Formula & Symmetry & Theory & Result \\
\hline
CoNi3Al4 & P4/mmm & r2SCAN & N(E) within ~0.2 eV of E$_F$ 0.354 states/eV per atom; spin polarization near the Fermi level -6.45 %; maximum spin magnetic moment on a single atom 1.054 μ_B \\
1T-PtSe$_2$ & P$\bar{3}$m1, #164 & r2SCAN & N(E) within ~0.2 eV of E$_F$ 0.161 states/eV per atom; mean carrier speed at the Fermi energy 3.409 10⁵ m/s \\